Calculated properties

Formula & Space group & System & Theory & Remark & Result \\
\hline
MoMnAs & P-43m & - & AM05 & - & DOS within ~0.4 eV of E$_{F}$ 0.476 states/eV per atom \\
rhombohedral Al$_{3}$B$_{4}$N$_{6}$As & R3m, #160 & +1.6% biaxial strain in the (0001) plane & HSE06 & - & DOS within ~0.4 eV of E$_{F}$ 0.038 states/eV per atom \\
Ti15Al6Bi2As & Fmmm & on the lattice of Ti15In6Bi2As & PBEsol & - & DOS within ~0.4 eV of E$_{F}$ 0.982 states/eV per atom \\
triclinic SrCu$_{2}$AsF$_{8}$ & P$\bar{1}$, #2 & - & TM & doubtful: the average over energy may be far from the value at the Fermi level itself, and can even change the other way & DOS within ~0.4 eV of E$_{F}$ 0.218 states/eV per atom \\
rhombohedral FePdSe$_{4}$ & R$\bar{3}$, #148 & - & HSE06 & - & DOS within ~0.4 eV of E$_{F}$ 0.379 states/eV per atom \\
monoclinic Cr$_{3}$WB$_{4}$ & Pc, #7 & -1.2% biaxial strain in the (001) plane & PBEsol & - & DOS within ~0.4 eV of E$_{F}$ 0.564 states/eV per atom; total energy per atom referenced to zero strain 5.478 meV/atom; average in-plane stress (tensile positive) -8.338 GPa \\
Cu2CrGeSe4 & Pmn21 & - & r2SCAN & - & DOS within ~0.4 eV of E$_{F}$ 0.325 states/eV per atom; spin polarisation near the Fermi level 95.93 %; largest atomic spin magnetic moment 3.815 μ_B \\
SrFeRuO6 & P-31m & - & r2SCAN & doubtful: the run may have ended in a false, metastable or unconverged electronic or spin state & DOS within ~0.4 eV of E$_{F}$ 0.420 states/eV per atom; spin polarisation near the Fermi level -23.11 % \\
Ta4Se3S5 & Cm & Cm order with 58% unlike pairs & TM & - & DOS within ~0.4 eV of E$_{F}$ 0.455 states/eV per atom \\
orthorhombic Mo$_{2}$WCo$_{5}$Ni$_{4}$ & Pmm2, #25 & - & r2SCAN & - & DOS within ~0.4 eV of E$_{F}$ 1.082 states/eV per atom \\
tetragonal pentaniobium trisilicide & I4/mcm, #140 & +3% uniaxial strain along [100] & PBEsol & - & DOS within ~0.4 eV of E$_{F}$ 0.444 states/eV per atom; total energy per atom referenced to zero strain 14.48 meV/atom; stress along the uniaxial loading direction (positive for tension) 9.580 GPa \\
orthorhombic Sc$_{4}$CSeS$_{2}$ & Imma, #74 & Imma order with 46% unlike pairs & BLYP & - & DOS within ~0.4 eV of E$_{F}$ 0.355 states/eV per atom \\